First-principles data

W2Si (Fddd, no. 70), (0 1 0) surface, 6.3 Å thick by HISS → density of states N(E) averaged over approximately EF ± 0.2 eV 0.533 states/eV per atom
HfTi3C2N2 (P4mm, no. 99), (1 1 0) surface, 8.7 Å thick by HISS (remark: doubtful) → work function φ 3.16 eV